Crystal & Space group & Case & Method & Result \\
\hline
Pd$_{2}$Te$_{3}$ & R$\bar{3}$, No. 148 & - & r2SCAN & density 8.05 g/cm³; energy above competing phases 21 meV/atom; cohesive energy 3.33 eV/atom; states at Fermi level 0.53 per eV per atom \\
Zn7Be24GeTe32 & R3m & (01-12) surface & r2SCAN & surface energy 0.32 J/m² \\
Tb$_{6}$Zr$_{6}$N$_{11}$ & R$\bar{3}$m, No. 166 & - & r2SCAN & formation energy -1.88 eV per atom \\
PtP$_{4}$F$_{12}$ (211) surface & I$\bar{4}$3m, No. 217 & - & r²SCAN+rVV10 & surface energy 0.12 J/m² \\